1. Mn2Al (I4/mmm, tetragonal): DFT (r2SCAN) density 5.61 g/cm³, cohesive energy 3.54 eV/atom, states at Fermi level 0.77 per eV per atom
2. Cs2NaGaF6 (P-3m1, trigonal): DFT (r2SCAN) density 4.11 g/cm³, energy above competing phases 45 meV/atom, cohesive energy 4.08 eV/atom
3. HfSi (Pm-3m): DFT-PBE density 9.66 g/cm³, energy above competing phases 568 meV/atom, cohesive energy 5.73 eV/atom, states at Fermi level 1.28 per eV per atom; vs measured: HfSi (FeB type, Pnma): density = 10.27 g/cm³
4. Ruddlesden–Popper Sr3V2O7: DFT (r2SCAN) density 5.33 g/cm³, energy above competing phases -1 meV/atom, cohesive energy 5.93 eV/atom, states at Fermi level 0.22 per eV per atom
5. Li2BeO2 (Amm2): r²SCAN+rVV10 density 2.07 g/cm³, energy above competing phases 117 meV/atom, cohesive energy 4.87 eV/atom
6. LaCo5 (Cmmm, orthorhombic): DFT (r2SCAN) density 8.14 g/cm³, energy above competing phases 66 meV/atom, cohesive energy 4.55 eV/atom, states at Fermi level 0.77 per eV per atom; vs measured: LaCo5 (CaCu5 type, P6/mmm): density = 7.983 g/cm³ (X-ray density)
7. Rb2PdBrF3 (Amm2, orthorhombic): DFT (r2SCAN) density 4.35 g/cm³, energy above competing phases -6 meV/atom, cohesive energy 3.49 eV/atom
8. Cs2NiO3 (Cmcm, orthorhombic): DFT (r2SCAN) density 4.71 g/cm³, cohesive energy 3.58 eV/atom
9. KCuH2 (I4/mcm, tetragonal): DFT-PBE density 2.62 g/cm³, energy above competing phases 70 meV/atom, cohesive energy 2.26 eV/atom
10. BaPbF4 (P4/nmm, tetragonal): r²SCAN+rVV10 density 6.86 g/cm³, energy above competing phases 32 meV/atom, cohesive energy 4.85 eV/atom
11. gadolinium oxyhydroxide (P2_1/m, monoclinic): DFT (r2SCAN) density 6.81 g/cm³, energy above competing phases -27 meV/atom, cohesive energy 5.79 eV/atom
12. ordered CoTe0.5Se1.5 (Pc, monoclinic): DFT (r2SCAN) density 7.16 g/cm³, energy above competing phases 17 meV/atom, cohesive energy 3.49 eV/atom, states at Fermi level 0.27 per eV per atom
13. KAgBr3 (Pnma, orthorhombic): r²SCAN+rVV10 density 4.40 g/cm³, energy above competing phases -23 meV/atom, cohesive energy 2.72 eV/atom, states at Fermi level 0.26 per eV per atom
14. PmIr2P2 (P3_121, trigonal): DFT (r2SCAN) density 10.78 g/cm³, states at Fermi level 0.668 per eV per atom
15. CoPS (P21/c): DFT (r2SCAN) density 5.13 g/cm³, energy above competing phases 176 meV/atom, cohesive energy 4.12 eV/atom; vs measured: CoPS (pyrite-type derivative): density = 5.08 g/cm³ (298 K, tetragonal, X-ray density)
16. La5Te4Br2 (R-3m, rhombohedral): vdW-DF3-opt2 density 6.15 g/cm³, energy above competing phases 22 meV/atom, states at Fermi level 0.72 per eV per atom